Computed values

When a surface Al atom (bonded to 6 Al, and to N of the adsorbate; 0.7 Å above the adsorbate-free surface's top heavy atom) beside the adsorbed product of the step SiH3(NiPr2) → SiH3* + NiPr2* on bare Al(111) surface (coverage 0.91 per nm²) is calculated with r2SCAN ΔSCF on r2SCAN+rVV10 geometries (remark: its lab check passed, but had no case like this; the product may have lower forms), the Al 2p3/2 binding energy (referenced to the Fermi level, calibrated to one measured line) is 72.69 eV, the aluminum 2p3/2 core-electron binding energy shift (ΔCEBE) from the same level in the substrate is 0.04 eV, the initial-state contribution to the substrate-referenced aluminum 2p3/2 binding-energy shift is -0.08 eV and the final-state term of ΔEB(Al 2p3/2) relative to the substrate peak is 0.12 eV. When the band of the Hf-O stretch of O bonded to Hf and three La (mixed with the La-O stretch of O bonded to Hf and three La; Hf-O stretch of O bonded to Hf and two La; one mode per cell) at the reacting site after the step HfCl4 → HfCl3* + Cl* on bare hexagonal La₂O₃(0001) (1.2 nm² cell) is calculated with rev-vdW-DF2 (remark: such values missed their lab check in r2SCAN+rVV10; other bonds also changed, which the equation doesn't show; the product may have lower forms), the harmonic frequency is 556 1/cm. When a Ni substitutional on Al in alpha-Al₂O₃ (net spin 0 μB at charge +1 and 1 μB at charge 0) is calculated with HSE06 (remark: such energies were too low in their lab check), the vertical emission energy for radiative capture of an electron by the defect in charge state +1 is 5.41 eV, the vertical optical ionization energy, electron to the conduction band, initial charge state 0 is 7.76 eV, the vertical emission energy for radiative capture of a hole by the defect in charge state 0 is 0.35 eV and the vertical optical transition energy for hole ionization at q = +1 is 2.70 eV. When Cd on Ga's site next to Cd on Ga's site in wurtzite GaN (space group P63mc) (charge +1, spin 3/2, about C1 symmetry, nucleus: Ga with 4 N at 1.94 to 1.95 Å, 3.85 Å from the atom with the most spin, mean of 2 alike) is calculated with HSE06 (remark: the isotropic part lacks core polarization), the smallest-magnitude principal value of the ⁶⁹Ga hyperfine tensor is -28.5 MHz, the middle principal value of A(⁶⁹Ga) by magnitude is -31.2 MHz and the principal value of A(⁶⁹Ga) with the greatest magnitude is -32.1 MHz. We ran HSE06 on r2SCAN geometries on the nearest metal to an H on metal at an O vacancy holding one H (charge +1) in amorphous multicomponent oxide with In, Ga and Zn cations in a mole ratio of 3:1:1 (remark: such values missed their lab check, which had only other elements; a learned potential made the glass; some sites include a lasting rearrangement of the glass) and found that its average absolute ¹¹⁵In quadrupole coupling constant C_Q over 10 sites occupied by In is 211 MHz, its magnitude of the ¹¹⁵In NQCC C_Q, lowest of 10 In-occupied sites is 79 MHz, its highest absolute value of C_Q(¹¹⁵In) across 10 sites occupied by indium is 377 MHz, its 1σ width of the distribution of indium-115 quadrupolar coupling (C_Q) magnitudes over 10 In sites is 101 MHz, its average absolute quadrupolar coupling constant C_Q of In-115, 6 sites bonded to 4 O and 1 H is 222 MHz and its average absolute quadrupolar coupling constant C_Q of In-115, 4 sites bonded to 5 O and 1 H is 194 MHz. We ran ωB97M-V/SMD//B3LYP-D4 on the breaking of the germanium-hydrogen bond in Ge(GeH₃)(SiH₃)₂-H (a molecular model of SiGe) by the F⁻ ion in water (3 further explicit waters, etchant at 1 mol/L, direct path with no adduct) (remark: this method missed its lab check) and found that its E_elec(RC) rel. to isolated reactants is -24.4 kJ mol⁻¹, its electronic energy of the transition state relative to the separated reactants (Ge-F forms, Ge-H breaks and H transfer) is 126.9 kJ/mol and its electronic energy of the product complex relative to the isolated reactants is 15.0 kJ mol⁻¹. We ran HSE06 on interstitial H next to interstitial O in monoclinic HfO2 (space group P21/c) (net spin 1 μB at charge 0 and 0 μB at charge -1) (remark: one charge is never the lowest (negative U); such values missed their lab check) and found that its FWHM at 0 K of the luminescence from electron capture by a centre of charge 0 is 0.63 eV. We ran r2SCAN on r2SCAN+rVV10 geometries on a surface O atom (bonded to 4 Mg, and to Si of the adsorbate; 0.7 Å above the adsorbate-free surface's top heavy atom) beside the adsorbed product of the step Si2Cl6 → SiCl3* + SiCl3* (SiCl3 = trichlorosilyl) on clean MgO(100) slab (coverage 0.71 per nm²) (remark: the product may have lower forms) and found that its ground-state q_Bader(O) is -1.67 e and its Bader charge of O with the core hole (hole charge included) is -0.98 e.